## Cs2Pu2F7 [Cmmm]
DFT (r2SCAN) results
DOS at E_F with SOC: 0.69 per eV per atom